- clean RuAl(110), surface Ru atom (bonded to 6 Al and 4 Ru, and to N and Si of the adsorbate; 0.2 Å above the adsorbate-free surface's top heavy atom; one of 2 alike) beside intact adsorbed SiH2(NMe2)2, coverage 1.00 per nm²: r2SCAN on r2SCAN+rVV10 geometries (remark: at best metastable, as a reacted form is lower) Bader charge of Ru (ground state) -1.45 e, Bader charge of Ru (with the core hole, counting its charge) -1.33 e
- (2×2)-O_hcp/Ru(0001) at θ_O = 0.25, surface Ru atom (bonded to 9 Ru, and to C and Al of the adsorbate; 1.1 Å below the adsorbate-free surface's top heavy atom) beside intact adsorbed AlMe3, coverage 0.99 per nm²: r2SCAN on r2SCAN+rVV10 geometries (remark: partly dissociated, with a bond stretched by over 18%; at best metastable, as a reacted form is lower) Bader charge of Ru (ground state) -0.12 e, Bader charge of Ru (with the core hole, counting its charge) -0.38 e
- one Ru atom on free-standing monolayer 1H-WSe2 with a vacancy of one W and three of its Se neighbours (cut from the upper face), where it lands from above: r2SCAN+rVV10 Bader charge of Ru 0.01 e, Hirshfeld moment of Ru 0.40 μB, net spin moment 2 μB, shortest Ru-Se distance 2.41 Å, shortest Ru-W distance 2.84 Å